Simulation summary

r2SCAN+rVV10 predicts that the etch step *Ni + *Br → NiBr(g) (the Ni is an adatom, and takes Br from the terrace) on Ni(111) with 1.2 Br per nm² on its terrace (0.83 nm² cell) (remark: not checked against measurements) has a reaction energy (to the adsorbed products, before desorption) of -0.01 eV.

rev-vdW-DF2 predicts that the reaction Ru(hfac)2(CO)2* → Ru(hfac)(CO)2* + hfac* on Ru(0001) precovered with 15.7 Zn per nm² (1.59 nm² cell, hfac: hexafluoroacetylacetonate) (remark: this method missed its lab check on clean surfaces' barriers; DFT didn't follow the whole path) has an activation barrier from the adsorbed reactant of 1.14 eV and an energy of the transition state relative to the gas-phase reactant of 0.69 eV.

r2SCAN-D4/SMD//B3LYP-D4 gives the Sc–O cleavage reaction Sc(OH)2(H2O)–OSi(OH)3 + H2O2 in water (scandium silicate cluster model, O–O bond unbroken) (extra explicit waters: 3, etchant: 1 M, path: new group binds to the metal first) (remark: this method missed its lab check; the change with temperature is unreliable; the metal has fewer neighbors than in many solids, so may react far more easily than its film; the metal may hold too few waters; ωB97M-V's barriers on metals are below measured ones; forms with a further bridge, which can be much lower, were left out) a log10 of the Eyring rate per bond in s⁻¹ (80 °C, 1 mol/L of etchant) of 5.5.

HISS gives N-decorated O vacancy near the interface of amorphous Al2O3 on amorphous InGaZnO4 (a-InGaZnO4 side of interface 1, d = 0.2 Å) (remark: one site in one model; the defect moves or rebonds away from this site; includes a wider rearrangement of the stack; its depth differs with its charge; the same calculation in HSE06 missed its lab check) a transition level above valence band of amorphous InGaZnO4 (+5/+4) of 2.15 eV.

DFT (PBEsol) gives a single Cu adatom on two layers of pseudomorphic Co on Rh(111) (remark: the added element's arrangement is assumed) a distance to the nearest Co atom (at the easiest hop's saddle) of 2.29 Å, a height above the clean surface's outermost atom (at the easiest hop's saddle) of 1.67 Å, a Bader charge (at the easiest hop's saddle) of -0.08 e and a magnitude of its Hirshfeld spin moment (at the easiest hop's saddle) of 0.06 μB.

r2SCAN meta-GGA gives an O atom (of a hydroxyl; neighbours Zn at 2.04 Å (which has 5 O), Zn at 2.06 Å (4 O), In at 2.21 Å (5 O); H at 0.984 Å; 0.98 Å from the defect) at two interstitial H from a split H2 (charge 0; as one H on metal and a hydroxyl; the metals nearest to either H are Zn at 1.7 Å, In at 2.1 Å, Zn at 2.5 Å, Zn at 2.5 Å and In at 2.7 Å) in non-crystalline InGaZnO4 formed by cooling at 270 kelvin per picosecond (remark: such values missed their lab check; a learned potential made the glass) a quadrupole coupling C_Q of ¹⁷O of -4.81 MHz and a field-gradient asymmetry η of 0.26.

r2SCAN + T-matrix and Boltzmann transport predicts that Rh on Zn's site in wurtzite ZnO in P63mc (neutral, 3 unpaired electrons, 1e20 defects/cm³, averaged over directions) (remark: this method missed its lab check; leaves out scattering by the defect's spin or reorientation) has a lattice thermal conductivity at 200 K of 45.7 W/(m K), a lattice thermal conductivity at 400 K of 23.5 W/(m K) and a lattice thermal conductivity at 600 K of 15.4 W/(m K).

r2SCAN on r2SCAN+rVV10 geometries gives a C atom (in C3H9Si; bonded to 3 H and Si; one of 3 alike) of reacted SiMe3Cl (split into C3H10OSi (with OH from the slab, with no bond to the surface) and Cl (on Ga)) on GaN(10-10), with one OH on each top Ga and one H on each top N (coverage 1.01 per nm²) (remark: other products may be lower) a Bader charge of C (ground state) of -0.73 e, a Bader charge of C (with the core hole, counting its charge) of -1.41 e, an adsorbate's gain of Bader electrons with the core hole (which overstates the charge transfer) of 0.10 and a range of the initial-state C 1s shifts over the like atoms (highest less lowest) of 0.08 eV.

DD-r2SCAN predicts that a Mg–vacancy defect pair (Mg_Si–v_O) in α-quartz SiO2 in P3221 (total spin moment of 0 μB in the +2 charge state and 1 μB in the +1 charge state, with a metastable structure in the +1 charge state) (remark: it has rearranged away from the named sites; a lower electronic state was found; an unsure charge correction; one vibration describes it poorly; such values missed their lab check) has a Huang Rhys factor (charge +2, from the geometry of charge +1) of 91, an effective phonon energy (charge +2, along the +2/+1 configuration coordinate) of 50 meV, a Huang Rhys factor (charge +1, from the geometry of charge +2) of 270, an effective phonon energy (charge +1, along the +2/+1 configuration coordinate) of 19 meV and an emission width at 0 K (electron capture at charge +2) of 0.95 eV.

r2SCAN+rVV10//rev-vdW-DF2 gives HCN adsorbed on Al/Cu-terminated η2-CuAl(001) (axes b < c < a) (remark: the same calculation in rev-vdW-DF2 missed its lab check) an adsorption energy (negative if bound) of -1.35 eV and a formation energy (against CH4(g), NH3(g) and H2(g)) of 2.23 eV.

DFT-LDA predicts that the perovskite phase of BaTiO3 (commensurate (001) film on LaNiO3, space group P4mm, indexed on the pseudocubic cell with a ≤ b) (remark: not checked against measurements) has a mean polar displacement of Ti along a of 0.000 Å, a mean polar displacement of Ti along b of 0.000 Å and a mean polar displacement of Ti along c of 0.318 Å.

r2SCAN on HSE06 geometries gives Au on the Al site (Au_Al) in wurtzite AlN (charge +2, spin 1, about C3v symmetry, nucleus: Al with 4 N at 1.86 to 1.92 Å, 1.92 Å from the atom with the most spin, mean of 3 alike) (remark: the sign means little, as η is near 1) a quadrupole coupling eQVzz/h of ²⁷Al of 6.78 MHz.

r2SCAN+rVV10 predicts that a Cl atom (bonded to 2 Ga of the surface) of reacted BCl3 (split into BCl2 (on Ga and O) and Cl (on Ga)) on bare (010) β-Ga2O3 (adsorbed at a surface density of 0.73 × 10¹⁴ per cm²) (remark: the surface is metastable, as it has a lower form; other products may be lower) has a shortest bond length Cl-Ga (to the surface) of 2.26 Å, a longest bond length Cl-Ga (to the surface) of 2.48 Å and a height above the adsorbate-free surface's top heavy atom of 1.6 Å.

BEEF-vdW on rescaled rev-vdW-DF2 geometries gives subsurface interstitial N under the Si/Ti-terminated C54-TiSi2(131) surface (axes a < b < c, the most weakly bound atom of an adsorbed layer of 5.4 N atoms/nm² (4 per cell), with the others left on the surface, most stable site up to 2.15 Å deep) (remark: the same calculation in rev-vdW-DF2 missed its lab check on pure metals; metastable, as a structure with a displaced host atom lies lower) an energy relative to N on the surface of 1.11 eV.

harmonic transition-state theory on RPBE//rev-vdW-DF2 predicts that the reaction Hf(MeCp)(NH)* → Hf(NH)* + (MeCp)* on Hf/N-terminated HfN(100) (remark: close to its periodic image, so may depend on the cell's size) has a log10 of the forward rate constant in s⁻¹ (200 °C) of -11.5, a log10 of the forward rate constant in s⁻¹ (300 °C) of -7.4, a log10 of the forward rate constant in s⁻¹ (400 °C) of -4.6 and a log10 of the backward rate constant in s⁻¹ (300 °C, per site at unit coverages) of 3.3.

rev-vdW-DF2 gives F loss from WOF4* to form WOF3* and F* on the Si-terminated (112) facet of tetragonal-phase WSi2 already carrying 14.5 Si adatoms per nm² (slab cell with a surface area of 1.24 nm²) (remark: this method missed its lab check on clean surfaces' barriers; an adsorbed state may be short-lived; the search may have missed a lower arrangement of the layer) an activation barrier from the adsorbed reactant of 0.35 eV.

r2SCAN ΔSCF gives an amorphous mixed oxide of indium, gallium and zinc in the atomic proportions 5:1:3 (quenched, defect-free, sample ID 5) (remark: such values missed their lab check; a learned potential made the glass) a change in the mean binding-energy difference O 1s less In 3d (relative to crystalline In2O3) of 0.03 eV, a change in the mean binding-energy difference O 1s less Ga 2p (relative to crystalline β-Ga2O3) of -0.32 eV and a change in the mean binding-energy difference O 1s less Zn 2p (relative to crystalline ZnO) of -0.40 eV.

DD-r2SCAN predicts that a N–H defect pair (N_As–H_i) in cubic GaAs (total spin moment of 1 μB in the 0 charge state and 0 μB in the -1 charge state, with a metastable structure in the 0 charge state) (remark: from an extrapolated curve; such values missed their lab check) has a relaxation energy (charge 0, from the geometry of charge -1) of 0.81 eV.

PBE0-D3(BJ)//ωB97X-D3(BJ) gives the gas-phase oxidative addition Ru(dmbd)(CO)2 + GeH4 → RuH(GeH3)(dmbd)(CO)2 (dmbd: 2,3-dimethylbutadiene) (remark: the same calculation in ωB97M-V missed its lab check on transition metals' reaction enthalpies; the bond is only partly broken in the product) a reaction enthalpy at 298 K of -110.3 kJ/mol.

LAK on r2SCAN geometries gives an O atom (bonded to 2 Ga and 1 Zn at 1.81 to 1.95 Å) in non-crystalline Ga-Zn oxide of metal composition Ga:Zn = 2:1 (quenched, defect-free, sample ID 4) (remark: such values missed their lab check; a learned potential made the glass) a quadrupole coupling C_Q of ¹⁷O of 5.92 MHz.

DD-r2SCAN predicts that a Mg–Si defect pair (Mg_B–Si_B) in cubic BN in F-43m (ground-state configuration in each charge state) (remark: not checked against measurements) has a lowest principal value of the elastic dipole (positive if it expands the crystal) (charge 0) of 38.4 eV, a middle principal value of the elastic dipole (positive if it expands the crystal) (charge 0) of 42.7 eV and a highest principal value of the elastic dipole (positive if it expands the crystal) (charge 0) of 45.3 eV.

harmonic transition-state theory on rev-vdW-DF2 predicts that the reaction IrCp(CO)2* → Ir(cyclo[CCHCHCHCH])(CO)2* + H* on Ir(111) precovered with 5.0 O per nm² (slab cell with a surface area of 1.61 nm²) (remark: this method missed its lab check on clean surfaces' barriers; may be too fast, as any rise to the separated fragments isn't counted) has a log10 of the reaction probability per collision from the gas (300 °C, if the layer doesn't block it) of 0.0.

r2SCAN+rVV10 gives a single silicon atom on the (211) face of molybdenum (remark: the slab's magnetism may be an artefact) an energy change on exchange with a surface atom of 0.624 eV.

HSE06 ΔSCF on r2SCAN geometries predicts that an In atom (neighbours O at 2.07, 2.17, 2.18 and 2.28 Å; H at 1.75 Å; nearest metal Ga at 3.22 Å; 1.75 Å from the defect) at interstitial H (charge -1; as H on metal; nearest metals In at 1.8 Å, Ga at 2.5 Å, Zn at 2.7 Å, In at 3.0 Å and Ga at 3.1 Å) in amorphous mixed oxide of indium, gallium and zinc in the atomic proportions 3:2:1 (remark: not checked against measurements; a learned potential made the glass; usually not the lowest form at this charge; without the cell's charged background, about 0.2 eV higher per unit of positive charge) has a core-level In 3d binding-energy shift (relative to its element's mean in the defect-free film) of -0.25 eV.